Calculated properties

* rhombohedral La3BiO6 [No. 148]: r²SCAN shifted to the HSE06 gap+SOC refractive index at long wavelengths 2.11, electronic permittivity 4.46, refractive index at 589 nm 2.19, birefringence at long wavelengths 0.027, birefringence at 589 nm 0.035, Abbe number 20